First-principles data

Task: estimate the r²SCAN+rVV10 result for BaCu2O2 [I41/amd].
Answer: net spin moment 0.0 μ_B/atom

Q: What does G₀W₀@HSE06 with spin-orbit coupling give for Au2(SO4)3 [Cc, No. 9] (start: HSE06)?
A: The theoretical energy band gap is 4.3 eV.